With ωB97M-V/SMD//B3LYP-D4, we obtain for the aqueous cleavage of the Si-Si bond of SiH-Si under the dimer of a nine-atom cage cut from Si(100) and capped with H (a cluster model of silicon) by HF (3 further explicit waters, etchant at 1 mol/L, direct path with no adduct) (remark: this method missed its lab check) a G(reactant complex) − G(separated reactants) at 25 °C of 27.4 kJ/mol, a G<sub>rel</sub> of the intermediate after bond scission and attachment of a new group to the center (25 °C, reference: separated reactants) of 106.3 kJ/mol, a free energy at 25 °C of the second activated complex (2 hydrogen transfers) relative to the sum of the individual reactant free energies of 110.6 kJ/mol and a G<sub>rel</sub> of the product complex (25 °C, reference: infinitely separated reactants) of -41.2 kJ/mol.

Calculations on the O<sub>i</sub>–O<sub>i</sub> center in cubic diindium trioxide (charge +1, spin 1/2, about C1 symmetry, nucleus: In with 6 O at 2.11 to 2.24 Å, 4.63 Å from the atom with the most spin) with r2SCAN on HSE06 geometries yield a ¹¹⁵In nuclear quadrupole coupling constant of 138 MHz and an integrated spin magnetization in the atom's Voronoi volume of 0.000 electrons.

With r2SCAN on HSE06 geometries, we obtain for a substitutional vanadium atom in elemental silicon (Si) (charge 0, spin 1/2, about D2d symmetry, nucleus: Si with 4 Si at 2.35 to 2.36 Å, 5.98 Å from the atom with the most spin, mean of 8 alike) (remark: the ground state is unsure; sensitive to the k-mesh; the isotropic part lacks core polarization) a Fermi-contact hyperfine coupling a for silicon-29 of 2.99 MHz and an anisotropic ²⁹Si hyperfine constant b (A∥ = a + 2b) of 0.46 MHz.

Calculations on a Ga atom (neighbours O at 1.84, 1.85, 1.87 and 1.88 Å; nearest metal Ga at 3.07 Å; 3.31 Å from the defect) at an O vacancy (charge +1; the missing O was bonded to 2 In and 1 Ga; nearest metals In at 1.1 Å, In at 2.4 Å, Ga at 2.9 Å, Ga at 3.3 Å and Zn at 3.7 Å) in amorphous InGaZnO4 (cooled at 270 K/ps) with HSE06 on r2SCAN geometries (remark: not checked against measurements; a learned potential made the glass; the structure isn't a minimum in HSE06; this method's Ga and In couplings were 30 to 70% too small in two measured radicals; the isotropic part lacks core polarization; this form is never the stable one in HSE06) yield an isotropic hyperfine coupling a<sub>iso</sub> of gallium-69 of 42.6 MHz, a gallium-69 principal hyperfine value of least magnitude of 41.4 MHz, an intermediate-magnitude principal component of the gallium-69 hyperfine interaction of 42.4 MHz and a largest-magnitude principal value of the ⁶⁹Ga hyperfine tensor of 44.2 MHz.

Calculations on a surface Mo atom (bonded to 2 H and 10 Mo, and to Si of the adsorbate; 0.1 Å above the adsorbate-free surface's top heavy atom; one of 2 alike) beside reacted SiH4 (split into SiH (on Mo) and 3 × H (on Mo)) on clean (110) surface of molybdenum (at a coverage of 0.89/nm²) with r2SCAN ΔSCF on r2SCAN+rVV10 geometries (remark: its lab check passed, but had no case like this; other products may be lower) yield a Mo 3d5/2 core-level binding energy relative to E<sub>F</sub> (calibrated against one experimental peak) of 227.86 eV, a XPS chemical shift of Mo 3d5/2 from the substrate component of -0.04 eV, an initial-state contribution to the substrate-referenced molybdenum 3d5/2 binding-energy shift of -0.01 eV and a Mo 3d5/2 core-level shift from the substrate line (final-state part only) of -0.03 eV.

With r2SCAN+rVV10, we obtain for a short-circuited TiN(111)/Al<sub>0.67</sub>Sc<sub>0.33</sub>N(0001)/TiN(111) capacitor with a wurtzite film and Ti-terminated electrodes (6-cation-layer film, minority cations ordered in zigzag chains, rocksalt TiN electrodes strained to the film lattice, monodomain with sharp interfaces, at the contact where P points toward the electrode) (remark: not checked against measurements; the electrode is strained by up to 5.6%) a vertical distance between the outermost film cations and the electrode's surface plane of 2.60 Å, a rumpling of the electrode's first atomic plane of 0.21 Å, a Bader charge per unit area of the electrode half nearer the interface of -0.01 e/nm², an average net charge on the film's outermost nitrogen atoms from Bader analysis of -2.23 e and a greatest out-of-plane protrusion of the film's N atoms past its interfacial cation layer of -0.52 Å.

Calculations on the reaction O-H* + O-Co(C5H5)* → (O)2Co* + CpH (later ligand exchange; following O-H* + CoCp2 → O-Co(C5H5)* + CpH; the grafted Co is bonded to one O and two OH of the surface) on α-phase Al<sub>2</sub>O<sub>3</sub>(0001) surface after hydroxylation, with an areal density of bridging OH of 15.3 nm⁻² (periodic surface cell, 1.37 nm²) with transition-state theory on ωB97M-V//r2SCAN+rVV10 (remark: r2SCAN+rVV10 missed its lab check on barriers; a spin crossing wasn't calculated; the products lie above the transition state; the reference surface isn't in its lowest form; the surface rearranged as it relaxed) yield a log₁₀ of the first-order rate constant for crossing the barrier from the start of the path, in s⁻¹, at 100 °C of -10.7, a log₁₀ of the first-order rate constant for crossing the barrier from the start of the path, in s⁻¹, at 200 °C of -5.9, a log₁₀ of the first-order rate constant for crossing the barrier from the start of the path, in s⁻¹, at 300 °C of -2.7 and a log₁₀ of the first-order rate constant for crossing the barrier from the start of the path, in s⁻¹, at 400 °C of -0.5.

With r2SCAN+rVV10, we obtain for V_O near the GeO<sub>2</sub>/Ge(001) interface (5.1 Å into the amorphous GeO2 from interface 2, total charge 0, reaction: Ge-Ge + H2 → Ge-H + H-Ge) (remark: one path at one site in one model; may include a change elsewhere in the stack; not checked against measurements) an initial-state energy relative to the isolated neutral site and gas-phase H<sub>2</sub> of -0.10 eV, a ΔE<sub>TS</sub> vs. neutral site + H<sub>2</sub>(g) of 1.44 eV and a relative energy of the final state (zero: separated neutral site and H<sub>2</sub> gas molecule) of -0.96 eV.

With r2SCAN+rVV10, we obtain for the etch step (*O)3Si(SH) + HF(g) + H2O(g) → (*O)2SiF(SH) + *OH + H2O(g) (HF breaking the Si-O back bond, with H2O as the proton's relay) on OH-terminated SiO<sub>2</sub>(101) (α-cristobalite, single silanols, 4.9 OH nm⁻²) (supercell cross-section 1.63 nm²) (remark: not checked against measurements; a better way to the gas may need less) a desorption energy of the gas-phase product of 0.55 eV.

With rev-vdW-DF2, we obtain for H(ads) on Rh(111) predosed with Cl to 7.0 atoms per nm² (cell cross-section 1.01 nm^2) a net adsorbate charge (Bader partitioning of the electron density) of -0.12 e, a ΔΦ<sub>ads</sub> of 0.08 eV and a highest-frequency harmonic mode of the adsorbate of 1153 1/cm.

Calculations on Al_4 cluster on an h-BN monolayer (adsorption only, no surface reaction) with HSE06+D3(BJ)//r2SCAN+rVV10 (remark: the same calculation in r2SCAN+rVV10 missed its lab check) yield an energy of the heaped or upright form less the flat-lying form of -0.06 eV.

Calculations on the gas-phase dissociative electron attachment e⁻ + Co(acac)3 → Co(acac)2⁻ + acac (acac: acetylacetonato) with r2SCAN-D4//ωB97X-D3(BJ) (remark: not checked against measurements; a ground state's spin is unsure) yield a reaction threshold energy from thermochemistry at 0 K of 2.13 eV.

Calculations on gaseous [Ta(OH)5]2 with PBE0-D3(BJ) yield a molecular dipole of 0.01 D, an E<sub>HOMO</sub> of -8.61 eV, a calculated E<sub>gap</sub> (HOMO-LUMO) of 7.72 eV, an E<sub>ZPE</sub> of 364.5 kJ/mol, a standard molar entropy S°_m(298 K) of 574 J/(mol K) and a harmonic frequency of the mode with the highest IR intensity of 3605 1/cm.

Calculations on the AsH<sub>3</sub>⁺ + YCl<sub>3</sub> + 2e⁻ fragmentation channel of gas-phase YCl<sub>3</sub>(AsH<sub>3</sub>) under electron impact with B2GP-PLYP-D3(BJ)//ωB97X-D3(BJ) (remark: not checked against measurements) yield a reaction threshold energy from thermochemistry at 0 K of 10.53 eV.

Calculations on the gas-phase reaction AlI3 + HF → AlFI2 + HI with r2SCAN-D4//PBE0-D3(BJ) (remark: not checked against measurements; the saddle lies below the separated products; the reactants first form a complex; the barrier from the reactants' complex may be much higher) yield a single-step enthalpy of the transition state relative to separated reactants at 298 K of -45.3 kJ/mol.

Calculations on the reaction Ru(tmm)(CO)3 → Ru(tmm)(CO)2* + CO (Ru(tmm)(CO)3 = tricarbonyl(trimethylenemethane)ruthenium) at a full inhibitor layer of 3-hexyne (bound by hexyne + H* → C6H11*; 2.7 per nm²) on amorphous MoO3 with 4.1 OH per nm² (a model of molybdenum's native oxide) (1.46 nm² cell, gas at 10 Pa) with transition-state theory on r2SCAN+rVV10 (remark: not checked against measurements; one patch of a glass that a learned potential made; with estimated vibrations) yield a −k<sub>B</sub> d ln k<sub>des</sub>/d(1/T) of the gaseous product at 250 °C of 0.10 eV, a log10 A (s⁻¹) for desorption of the gaseous product at 250 °C of 13.9 and a 250 °C desorption rate constant of the gaseous product, as log10(k/s⁻¹) of 12.9.